1. Sc3Ni2In4 (space group P-6): r2SCAN magnetic moment 0.00 μB/atom